Computed values

Within r2SCAN, KFeHfTe4 (Cm) is found to have a magnetic moment of 0.0 μB per atom.